[one-shot HSE06 on r2SCAN+rVV10 orbitals and geometries] freestanding nanosheet of polar Pmn2_1-phase HfO₂ with (110) faces and 5 cation layers, indexed on a 3.4 × 5.1 × 3.8 Å cell, with 2 H2O taken up on each face per 47 Å² cell (remark: not checked against measurements; sensitive to the arrangement of H): IE shift vs. bare film (from bulk E_v, avg. of both faces) = -0.36 eV